First-principles data

DFT-PBE predicts that a neutral vacant oxygen site (Va$_\text{O}$) (next to 4 Y) in O$_7$Ru$_2$Y$_2$ in Fd$\bar{3}$m, cubic (44 atoms per supercell) (remark: doubtful) has a density of states N(E) averaged over approximately E$_F$ ± 0.4 eV of 0.545 states/eV per atom, a spin polarisation near the Fermi level of -4.15 %, a cell spin magnetic moment of 0.553 μB and a maximum local spin moment of 1.187 μB. DFT (LDA) predicts that AlBGa$_2$Sb$_4$ in R3m, rhombohedral has a density of states N(E) averaged over approximately E$_F$ ± 0.4 eV of 0.048 states/eV per atom. DFT-PBE gives a lead-on-gallium substitution (Pb$_\text{Ga}$) in ordered Ga$_{0.5}$Al$_{0.5}$P$_{0.5}$Sb$_{0.5}$ in R3m, rhombohedral (1/7 substitution) a density of states N(E) averaged over approximately E$_F$ ± 0.4 eV of 0.155 states/eV per atom. DFT-r2SCAN gives Ga substituting for Pd in Li2CdPd in Fm-3m (1 in 8) a density of states N(E) averaged over approximately E$_F$ ± 0.4 eV of 0.296 states/eV per atom. DFT-PBE gives a lead-on-tantalum substitution (Pb$_\text{Ta}$) in PTa in P$\bar{6}$m2, hexagonal (1/18 substitution) a density of states N(E) averaged over approximately E$_F$ ± 0.4 eV of 0.295 states/eV per atom. optB88-vdW gives a boron-on-silicon substitution (B$_\text{Si}$) in ordered Sn$_{0.25}$Si$_{0.25}$Ge$_{0.5}$ in R3m, rhombohedral (25% B doping) a density of states N(E) averaged over approximately E$_F$ ± 0.4 eV of 0.156 states/eV per atom. TPSS gives O substituting for N (site 2 of 3) in HfTi4N5 in R-3m (20% O) a density of states N(E) averaged over approximately E$_F$ ± 0.4 eV of 0.434 states/eV per atom. DFT-PBEsol predicts that a tellurium-on-arsenic substitution (Te$_\text{As}$) in a sheet of AsFe$_2$I (25% Te doping) has a density of states N(E) averaged over approximately E$_F$ ± 0.4 eV of 0.577 states/eV per atom, a spin polarisation near the Fermi level of -23.30 %, a cell spin magnetic moment of 22.66 μB and a maximum local spin moment of 2.708 μB. DFT-r2SCAN predicts that Ga2B2N2SbAs in Pm has a density of states N(E) averaged over approximately E$_F$ ± 0.4 eV of 0.051 states/eV per atom and an energy of mixing ΔE$_{mix}$ (reference states: GaBNAs and GaBNSb, both in space group Pmn21) of 31.33 meV atom⁻¹. DFT-PBEsol gives an arsenic-on-silicon substitution (As$_\text{Si}$) (site 4 of 5) in ordered Sn$_{0.375}$Si$_{0.625}$ in R3m, rhombohedral (doped at 1 in 20, biaxially strained by +1.6% in the (0001) plane) a density of states N(E) averaged over approximately E$_F$ ± 0.4 eV of 0.104 states/eV per atom. optB88-vdW predicts that a gallium-on-tin substitution (Ga$_\text{Sn}$) (site 2 of 2) in Ge$_3$SiSn$_2$ in P3m1, trigonal (1/8 substitution) has a density of states N(E) averaged over approximately E$_F$ ± 0.4 eV of 0.138 states/eV per atom. DFT-PBEsol predicts that a neutral Ta vacancy in TaNb2VC3 in R3m (28-atom cell) has a density of states N(E) averaged over approximately E$_F$ ± 0.4 eV of 0.523 states/eV per atom. DFT (LDA) gives an aluminum-on-silicon substitution (Al$_\text{Si}$) in C$_2$SiW in R3m, rhombohedral (1/7 substitution) a density of states N(E) averaged over approximately E$_F$ ± 0.4 eV of 0.374 states/eV per atom. MS2 gives a neutral H interstitial in 2H-TaS2 in P63/mmc (24-atom cell) a density of states N(E) averaged over approximately E$_F$ ± 0.4 eV of 0.503 states/eV per atom. DFT-PBEsol gives a neutral palladium-on-iron antisite (Pd$_\text{Fe}$) in FePd in P6$_3$/mmc, hexagonal (36 atoms per supercell) a density of states N(E) averaged over approximately E$_F$ ± 0.4 eV of 0.895 states/eV per atom, a spin polarisation near the Fermi level of -58.42 %, a cell spin magnetic moment of 54.55 μB and a maximum local spin moment of 2.909 μB. r2SCAN+rVV10 predicts that a zinc-on-gallium substitution (Zn$_\text{Ga}$) (6-fold site) in ordered In$_{0.5}$Ga$_{0.5}$Sb in Cm, monoclinic (1/8 substitution) has a density of states N(E) averaged over approximately E$_F$ ± 0.4 eV of 0.360 states/eV per atom.